First-principles data

We ran r2SCAN+D4 on C15 Laves phase Ir2Ce and found that its spin moment of Ce is 0.32 μB.
We ran HSE06 on Bi4Pd3Ce3 (I-43d) and found that its spin moment of Ce is 1.01 μB.